Simulation summary

* tetragonal silver gallium ditelluride (space group No. 122): r2SCAN meta-GGA density 5.85 g/cm³, energy above competing phases -42 meV/atom, cohesive energy 2.90 eV/atom [lab value: density 6.05 g/cm³ (chalcopyrite, X-ray), cohesive energy 2.81 eV per atom (mass spectrometry)]
* tetragonal AlCu₂La₂ (space group No. 127): r²SCAN+rVV10 bulk modulus 64 GPa
* rhombohedral Cu₃Pt₅ (space group No. 166), (202̄5)-oriented surface: r2SCAN meta-GGA surface energy 2.0 J/m²
* tetragonal Nb₈O₁₁Sr₂ (space group No. 139), He interstitial defect (Heᵢ): DFT (PBEsol) binding energy of one added He atom -1.19 eV, volume that one added He atom takes up 4.3 Å³, change of the cell's net moment with one He atom added 0.00 μB
* tetragonal Au₂Ba₅O₈ (space group No. 139): r²SCAN+rVV10 formation energy -2.2 eV per atom
* monoclinic Au₂CuPd₈ (space group No. 12): r2SCAN meta-GGA bulk modulus 175 GPa
* orthorhombic O₂₀Sn₃Ti₇ (space group No. 65), (100)-oriented surface: r2SCAN meta-GGA semilocal ionisation energy 7.45 eV, semilocal electron affinity 5.34 eV
* tetragonal GeSe₈V₄ (space group No. 119): r²SCANh formation energy -1.0 eV per atom
* monoclinic GeNa₂O₄Zn (space group No. 7): the study of doping limits (r²SCAN+rVV10, against HSE06's band edges) n-type doping limit below the conduction-band bottom -0.173 eV, p-type doping limit above the valence-band top 1.58 eV
* Pd2MnSn (space group Fm-3m), (111) surface: r2SCAN meta-GGA work function 3.8 eV
* RhInSb (space group F-43m): r²SCAN+rVV10 net magnetic moment 0.0 μB per atom
* Zr5BN4 (space group R-3m): r2SCAN meta-GGA formation energy -1.7 eV per atom
* orthorhombic vanadium(III) oxide bromide (space group No. 59): r²SCAN+rVV10 formation energy -2.0 eV per atom
* antiperovskite AlCSc₃: DFT (PBEsol) formation energy -0.6 eV per atom
* tetragonal Al₃Tc₄ (space group No. 139): r2SCAN meta-GGA calculated band gap 0.0 eV
* tetragonal Cd₂CuGaTe₄ (space group No. 121), neutral vacancy on the Te sublattice (VTe), Te-rich limit: r2SCAN meta-GGA formation energy 2.6 eV
* monoclinic BiCu₁₂Sc₁₁Se₃₆Sr₁₂ (space group No. 12): r2SCAN meta-GGA density 5.39 g/cm³, energy above competing phases 4 meV/atom, cohesive energy 4.49 eV/atom
* orthorhombic AlAsSZn (space group No. 31): HSE06 hybrid DFT calculated least direct gap 2.59 eV, calculated band gap with spin-orbit coupling 2.55 eV
* V2O5 (space group Pnma), Tc on V's site: r²SCAN+rVV10, against HSE06's band edges defect's donor level, below the conduction-band bottom 1.00 eV, defect's deepest level, from the nearer band edge 1.63 eV
* monoclinic KLaS₄Si (space group No. 4): r2SCAN meta-GGA net magnetic moment 0.0 μB per atom
* trigonal HgMg₇O₁₂Zn₄ (space group No. 156), (011̄2)-oriented surface: r2SCAN meta-GGA surface energy 1.3 J/m²
* MoSeS (space group P-3m1), Nb on Mo's site: a hydrogen-like model (on r²SCAN+rVV10's band mass) (remark: a hydrogen-like estimate) defect's acceptor level, above the valence-band top 0.10 eV, defect's deepest level, from the nearer band edge 0.10 eV
* stannite-type CuInS₄Zn₂: the study of doping limits (r²SCAN, against HSE06's band edges) n-type doping limit below the conduction-band bottom 0.44 eV, p-type doping limit above the valence-band top 0.42 eV
* trigonal Ba₇O₄₈ScTa₁₆ (space group No. 162): r²SCAN, harmonic lowest optical phonon at Γ (negative if imaginary) by r2SCAN -27 cm⁻¹, highest phonon at Γ without the LO shift by r2SCAN 772 cm⁻¹, lowest phonon among the waves that double the cell (negative if imaginary) by r2SCAN -32 cm⁻¹, most imaginary phonon (negative, or 0 if there is none) by r2SCAN -32 cm⁻¹, top of the phonon spectrum by r2SCAN 772 cm⁻¹